Computed values

Q: What does r²SCAN give for WAl6 in Cmcm?
A: The shortest Al–Al distance is 2.52 Å and the d$_{NN}$(W–Al) is 2.58 Å.

Task: estimate the r²SCAN result for Cr3C2 in R-3c.
Answer: Cr 3d PDOS per atom integrated over occupied states 5.0, normalized first moment of the occupied Cr 3d projected density of states about E$_{F}$ -2.88 eV, C 2p PDOS per atom integrated over occupied states 3.3 and normalized first moment of the occupied C 2p projected density of states about E$_{F}$ -4.97 eV

Task: estimate the r²SCAN result for Dy$_{3}$CuSiSe$_{7}$ in P6$_{3}$, no. 173.
Answer: n-type DOS effective mass 1.1 mₑ, N$_{C}$ (300 K) 2.9e+19 per cm³, energy separation between the two lowest conduction bands 0.44 eV, hole effective mass 1.0 mₑ, m$_{dh}$* 1.8 mₑ and N$_{V}$ (300 K) 6.2e+19 per cm³

Q: What does r2SCAN+rVV10 give for Sb-121 Mossbauer data on K$_{2}$NiSb$_{2}$ in Cmcm, no. 63?
A: The isomer shift (IS) at the Sb site relative to InSb is 0.13 mm/s, the Sb quadrupole interaction eQV_zz is -12.45 mm/s, the V$_{zz}$ at the Sb nucleus is 28.4 ×10²¹ V/m² and the asymmetry parameter of the electric field gradient at Sb is 0.07.

Task: estimate the r²SCAN result for Pd₆AlBi in P4/mmm.
Answer: ω$_{p}$ 2.59 eV, r.m.s. Fermi speed 4.47 ×10⁵ m/s, resistivity–mean free path product (ρλ) 38.8 ×10⁻¹⁶ Ω m², lowest free-carrier plasma energy 2.54 eV, ω$_{p}$,max 2.61 eV and ρ$_{0λ}$ along the best axis 37.4 ×10⁻¹⁶ Ω m²

Q: What does r2SCAN+rVV10 give for LaCoSn$_{2}$Bi in P4/mmm, no. 123?
A: The reflectance trough wavelength is 410 nm and the reflectance at the dip is 54 %.

Q: What does r²SCAN give for Ca$_{2}$MgRuO$_{6}$ in P2$_{1}$/c, no. 14?
A: The magnitude of the Mg quadrupole coupling constant is 1.56 MHz, the highest Mg NQR frequency is 0.425 MHz, the V$_{zz}$ at the Ru nucleus is -4.36 ×10²¹ V/m², the asymmetry parameter of the electric field gradient at Ru is 0.59, the magnitude of the Ru quadrupole coupling constant is 48.5 MHz and the highest Ru NQR frequency is 13.7 MHz.

Q: What does r²SCAN give for La$_{3}$Pd$_{4}$ in R$\bar{3}$, no. 148 (remark: metallic, and in good metals electrons carry most of the heat)?
A: The bulk/shear modulus ratio is 4.71, the P-wave velocity V$_{P}$ is 3.41 km/s, the speed of sound (transverse waves) is 1.39 km/s, the Debye-averaged speed of sound is 1.57 km/s, the Debye characteristic temperature is 163 K and the κ$_{ph}$,min is 0.42 W/(m·K).